DFT results

When Mg₂AuAg (space group Fm-3m, cubic) is calculated with PBEsol, the DOS within ~0.4 eV of E_F is 0.275 states/eV per atom.

We ran r2SCAN on a neutral missing Mg atom (next to 1 Ca, 12 Mg and 1 Pd) in CaMg₁₁Pd (space group C2/m, monoclinic) (52 atoms/cell) and found that its DOS within ~0.4 eV of E_F is 0.453 states/eV per atom.

When Ca substituting for Nb in 2H-NbS2 (space group P63/mmc) (1 in 8) is calculated with r2SCAN+D3(BJ), the DOS within ~0.4 eV of E_F is 0.531 states/eV per atom.

We ran PBEsol on a neutral Mn vacancy in TaMn2Ga (space group Fm-3m) (32-atom cell) and found that its DOS within ~0.4 eV of E_F is 0.745 states/eV per atom, its DOS spin polarization near E_F is -66.61 %, its total magnetic moment per cell is 16.57 μB and its maximum local spin moment is 1.799 μB.